Computed values

At the r2SCAN+SOC level, tetragonal PtCuGa4(101) surface (space group P4/mmm) (13.5 Å film) shows a density of states within about 0.2 eV of the Fermi energy of 0.360 states/eV per atom.
Experiment gives CuI (F-43m) an ionisation energy of 6 eV (photoemission threshold). According to PBEsol, γ-CuI(110) surface (space group F-43m) (12.6 Å film) has a valence band maximum below the vacuum level of 4.63 eV.
According to r2SCAN+SOC, monoclinic Ga4N3As(010) surface (space group Cm) (8.4 Å film) has a valence band maximum below the vacuum level of 5.11 eV.
At the PBEsol level, tetragonal TiNi8(101) surface (space group I4/mmm) (12.7 Å film) shows a work function Φ of 4.85 eV.
At the r2SCAN+rVV10 level, the (110) surface of Ca4Mg (space group I4/m) (13.6 Å film) shows a density of states within about 0.2 eV of the Fermi energy of 1.286 states/eV per atom.
According to PBEsol, antimony substituting for phosphorus in monoclinic Fe2P2O7 (space group C2/m) (1 in 6) has a net magnetic moment of the simulation cell (spin only) of 24 μB and a largest on-site spin moment of 3.477 μB.
According to r2SCAN, the (11-20) surface of MgPb3S2Se2 (space group R3m) (6.2 Å film) has a valence band maximum below the vacuum level of 4.72 eV.
According to HISS, a neutral Au vacancy (site 3 of 3) in Ba3Au4 (space group R-3) (28-atom cell) has a density of states within about 0.4 eV of the Fermi energy of 0.503 states/eV per atom.